formula; space group; case; theory; remark; enthalpy of formation [eV/atom]
HfZr2Pt2NiAl3; Cm, No. 8; -; PBEsol; -; -0.93
SrZrSeO6; P312, No. 149; -; HSE06; -; -2.19
Nb4W2CoAg; R-3m; -; HSE06; doubtful: it includes the strain energy of another functional's geometry; 0.13
Hf4MoSe8Te2; P3m1, No. 156; -; r2SCAN+rVV10; -; -1.17
TiVPtTe6; Cm, No. 8; -; vdW-DF-cx; doubtful: it includes the strain energy of another functional's geometry; -0.39
V3PdCu; I4mm, No. 107; -; r2SCAN; -; -0.12
LaAu4Al3; P4/mmm; -; r2SCAN+D3(BJ)-ATM+SOC; doubtful: it includes the strain energy of another functional's geometry; -0.60
Au4Ag4Ge; I4/mmm, No. 139; -; r2SCAN+SOC; -; 0.02
Ta2TiSiC4; P3m1; P3m1 order with 10% unlike pairs; MACE-MPA-0 (machine-learned potential); -; -0.08
PdNi3Si2; P-6m2, No. 187; -; PBEsol; -; -0.49
C2N4O4S3; C2/c, No. 15; -; mBEEF; doubtful: it includes the strain energy of another functional's geometry; 0.16
Ba2Ir2Al7In; P2/m, No. 10; -; r2SCAN+D3(BJ); doubtful: it includes the strain energy of another functional's geometry; -0.50